First-principles data

r2SCAN+rVV10 predicts that CsNdTe4 in P4/nbm has a crystallographic density Dx of 5.71 g/cc and a decomposition energy ΔEd (compound minus competing phases) of 1 meV per atom.

DFT-r2SCAN gives ScHf3N4 in Pm-3m a total magnetic moment per atom of 0.00 Bohr magnetons per atom.

DFT-r2SCAN predicts that Nb2Cr4C3 in P21/m has a crystallographic density Dx of 6.79 g/cc, a decomposition energy ΔEd (compound minus competing phases) of 66 meV per atom, an atomization energy per atom of 5.74 eV/atom and a Fermi-level density of states of 0.25 per eV per atom.

r2SCAN+rVV10 predicts that PdH2S4O14 in P21/c (remark: the magnetic order is undecided) has a total magnetic moment per atom of 0.10 Bohr magnetons per atom.